Simulation summary

DFT-HSE06 predicts that a Si vacancy near the interface of SiO2 on 4H-SiC(11-20) (0.7 Å into the 4H-SiC from interface 1, at a site bonded to 3 C + 1 O) (remark: one site in one model; one charge is only metastable; not converged with the cell's size; this method missed its lab check) has an Et − Ev (-3/-4), 4H-SiC of 4.24 eV, a -3/-4 charge-transition level with respect to the 4H-SiC CBM, positive below it of -1.10 eV, a thermodynamic transition level ε(-3/-4) relative to the valence band maximum of amorphous SiO2 of 6.64 eV and an E_CBM(a-SiO2) − ε(-3/-4) of 0.83 eV.